Simulation summary

Compound; Space group; System; Theory; Remark; Result
ReMo3S8; Pmm2; neutral S vacancy (V_S) (site 2 of 4), 24-atom cell; rev-vdW-DF2; doubtful: the average over energy may be far from the value at the Fermi level itself, and can even change the other way; mean density of states in a window of roughly ±0.4 eV centred on E_F 0.153 states/eV per atom
Ti5CN4; I4/m; -; SCAN; -; mean density of states in a window of roughly ±0.4 eV centred on E_F 0.361 states/eV per atom
Nb (niobium); -; -; r2SCAN; -; mean density of states in a window of roughly ±0.4 eV centred on E_F 1.356 states/eV per atom
Si6C5Ge; Pmm2; -; r2SCAN; -; mean density of states in a window of roughly ±0.4 eV centred on E_F 0.076 states/eV per atom
In4As2NSb; Pm; -; PBE; -; mean density of states in a window of roughly ±0.4 eV centred on E_F 0.146 states/eV per atom
ScAlAs2; R-3m; Sn substituting for Al, 1 in 7; PBE; -; mean density of states in a window of roughly ±0.4 eV centred on E_F 0.287 states/eV per atom
TaVC2; R-3m; substitutional Mo on the vanadium site (Mo_V), 25% Mo; PBEsol; -; mean density of states in a window of roughly ±0.4 eV centred on E_F 0.423 states/eV per atom
delta3-molybdenum mononitride; -; -; r2SCAN; -; mean density of states in a window of roughly ±0.4 eV centred on E_F 0.375 states/eV per atom
YLaB4C4; P4/m; neutral La antisite on the Y site (La_Y), 40-atom cell; PBE; -; mean density of states in a window of roughly ±0.4 eV centred on E_F 0.185 states/eV per atom
Rh; Fm-3m; Ag substituting for Rh, 1 in 27; PBE; -; mean density of states in a window of roughly ±0.4 eV centred on E_F 1.412 states/eV per atom
Zr2ScRu3P3; Amm2; -; LDA; -; "mean density of states in a window of roughly ±0.4 eV centred on E_F 0.513 states/eV per atom; energy relative to the composition-weighted average of ScRuP and ZrRuP in their P-62m forms 6.357 meV/atom"
InPt4La; F-43m; neutral Pt vacancy (V_Pt), 24-atom cell; PBEsol; -; mean density of states in a window of roughly ±0.4 eV centred on E_F 0.445 states/eV per atom
1T-tantalum disulfide; -; substitutional Br on the S site (Br_S), 1 in 18; r2SCAN+D3(BJ); -; mean density of states in a window of roughly ±0.4 eV centred on E_F 0.333 states/eV per atom
TaWCN; Cm; -; rSCAN; -; mean density of states in a window of roughly ±0.4 eV centred on E_F 0.090 states/eV per atom
MoAlB MAB phase; Cmcm; neutral B vacancy, 30-atom cell; AM05; -; mean density of states in a window of roughly ±0.4 eV centred on E_F 0.235 states/eV per atom
MoOSe; P2_13; substitutional In on the Mo site (In_Mo), 25% In; PBEsol; -; mean density of states in a window of roughly ±0.4 eV centred on E_F 0.640 states/eV per atom
Ru3LaSi2; P6/mmm; substitutional Ga on the Si site (Ga_Si), 8.33% Ga; r2SCAN; -; mean density of states in a window of roughly ±0.4 eV centred on E_F 0.717 states/eV per atom
Al8Co4Hf; C2/m; -; PBEsol; -; mean density of states in a window of roughly ±0.4 eV centred on E_F 0.616 states/eV per atom
WGeSi; Amm2; neutral Si antisite on the Ge site (Si_Ge) (next to 2 Ge, 3 Si and 5 W), 24-atom cell; r2SCAN+SOC; -; mean density of states in a window of roughly ±0.4 eV centred on E_F 0.162 states/eV per atom
Si4Ge3C; P-43m; substitutional As on the Ge site (As_Ge), 1 in 24; LDA; -; mean density of states in a window of roughly ±0.4 eV centred on E_F 0.115 states/eV per atom
HfN (hafnium nitride); P6_3/mmc; neutral O in an interstitial position (O_i), under -3% of biaxial strain in the (0001) plane, 36-atom cell; PBE; -; mean density of states in a window of roughly ±0.4 eV centred on E_F 0.260 states/eV per atom
IrZr2; I4/mcm; neutral Zr antisite on the Ir site (Zr_Ir), 24-atom cell; SCAN; -; mean density of states in a window of roughly ±0.4 eV centred on E_F 1.045 states/eV per atom
MoTaS4; P-6m2; substitutional N on the S site (N_S) (next to 3 Mo), 1 in 16; PBE+D3(BJ); -; mean density of states in a window of roughly ±0.4 eV centred on E_F 0.377 states/eV per atom
Hf3ZrC4; Cmmm; -; vdW-DF-C09; -; mean density of states in a window of roughly ±0.4 eV centred on E_F 0.149 states/eV per atom